Calculated properties

unpassivated silicon (100) in the p(2×2) tilted-dimer structure, surface Si atom (bonded to 3 Si, and to C of the adsorbate; 0.4 Å below the adsorbate-free surface's top heavy atom) beside intact adsorbed HCHO, coverage 0.85 per nm² by HSE06 ΔSCF on r²SCAN+rVV10 geometries -> binding energy E_b of the silicon 2p3/2 level with respect to the vacuum level of the surface without adsorbates (calibrated to one measured line) 104.09 eV, Si 2p3/2 chemical shift referenced to the substrate's own Si 2p3/2 line -0.20 eV
4H-SiC (P6₃mc), Ta atom occupying a Si lattice site (TaSi), on the 2a site with 4 C neighbours at a mean 1.88 Å by HSE06 (remark: a lower state may be missing) -> emission linewidth at 300 K for hole capture by the 0 charge state 0.45 eV